compound	symmetry	system	theory	remark	result
β-Si3N4	-	C–C complex (C_Si–C_N), minimum-energy configuration at every charge state	HSE06	the supercell may bias an open shell's anisotropy; its two charges lie on unlike sites or axes; not checked against measurements	ε(0/-1) − E_VBM at ΔV/V = -1.5% (hydrostatic) 2.399 eV; ε(0/-1) − E_VBM at ΔV/V = +1.5% (hydrostatic) 2.110 eV; ε(0/-1) − E_VBM at -2% biaxial (001) strain 2.619 eV; ε(0/-1) − E_VBM at +2% biaxial (001) strain 1.853 eV; CTL (0/-1) from the valence band edge at -1% strain, [100] uniaxial loading, most favourable orientation 2.264 eV; CTL (0/-1) from the valence band edge at +1% strain, [100] uniaxial loading, most favourable orientation 2.165 eV
Ru(10-10) with 4.4 F per nm² on its terrace	-	etch step *RuF4 + *F → RuF5(g) (the Ru is an adatom, and takes F from the terrace), 0.92 nm² cell	r²SCAN+rVV10	not checked against measurements; a structure isn't fully relaxed; other bonds change too; r2SCAN+rVV10's magnetism here may be an artefact; the open-shell product is less sure	product desorption energy 5.86 eV
NiAl	Pm-3m	pure shear stress on the (112) plane in the [11-1] direction	r2SCAN	past the first instability in r2SCAN	strain energy at 14% shear strain 50.0 meV/atom; strain energy at 17.5% shear strain 80.6 meV/atom; strain energy at 21% shear strain 118.1 meV/atom; strain energy at 24.5% shear strain 161.6 meV/atom; strain energy at 28% shear strain 208.9 meV/atom; strain energy at 31.5% shear strain 257.4 meV/atom
Sn in bcc Mo (at the Σ13 (431)[-111] STGB)	-	substituted for Mo, areal solute concentration 3.95 atoms/nm²	PBEsol + Landauer transport	the same calculation in r2SCAN missed its lab check on pure metals' clean boundaries; may not be converged	added area-specific resistance vs. the undoped boundary 0.243 fΩ m²; RA product 1.01 fΩ m²; average reflection probability R 55.4 %; ballistic Landauer conductance per unit area 0.5464 ×10¹⁵ S/m²
zincblende ZnSe	F-43m	P dopant on a Se site (P_Se), μ_tot(q = +1) = 0 μB, μ_tot(q = 0) = 1 μB	r2SCAN	one vibration describes it poorly; one charge would lose its carrier to a band; such barriers missed their lab check, and real ones can be far lower	classical electron capture barrier at charge +1 from the configuration coordinate diagram 0.04 eV
wurtzite GaN	P63mc	W dopant on a Ga site (W_Ga), q = +1, S = 2/2, without phonon–carrier scattering, n_def = 1×10²⁰ cm⁻³	r²SCAN + T-matrix and Boltzmann transport	this method missed its lab check on dopants that give free carriers; leaves out scattering by the defect's spin or reorientation	average phonon-defect relaxation rate 1/τ at 1 THz, mass mismatch only 0.14 ns⁻¹; average phonon-defect relaxation rate 1/τ at 1.5 THz, mass mismatch only 0.86 ns⁻¹; average phonon-defect relaxation rate 1/τ at 2 THz, mass mismatch only 3.9 ns⁻¹; average phonon-defect relaxation rate 1/τ at 3 THz, mass mismatch only 73 ns⁻¹; average phonon-defect relaxation rate 1/τ at 4 THz, mass mismatch only 81 ns⁻¹; average phonon-defect relaxation rate 1/τ at 6 THz, mass mismatch only 32 ns⁻¹
reaction Ir(MeCp)(chd)* → Ir(cyclo[C(CH2)CHCHCHCH])(chd)* + H* on Ir(211) precovered with 7.7 CO per nm²	-	1.82 nm² cell, chd: 1,3-cyclohexadiene	harmonic transition-state theory on optB88-vdW//rev-vdW-DF2	the same calculation in rev-vdW-DF2 missed its lab check on clean surfaces' barriers; an adsorbate's ring lies on the surface, and has nearly left its metal; may be too fast, as any rise to the separated fragments isn't counted	log10 k_fwd (s⁻¹) at 200 °C 7.3; log10 k_fwd (s⁻¹) at 300 °C 8.2; log10 k_fwd (s⁻¹) at 400 °C 8.9
alpha-Al2O3	-	Si–Ge complex (Si_Al–Ge_Al), charge -1, spin 1/2, about C3 symmetry, nucleus: Al with 6 O at 1.81 to 1.99 Å, 4.09 Å from the atom with the most spin, mean of 3 alike	HSE06	this charge is never the stable one; the isotropic part lacks core polarization	smallest-magnitude principal component of A(²⁷Al) 1.45 MHz; intermediate-magnitude principal value of the ²⁷Al hyperfine tensor 1.82 MHz; ²⁷Al principal hyperfine constant Aii (largest in magnitude) 2.57 MHz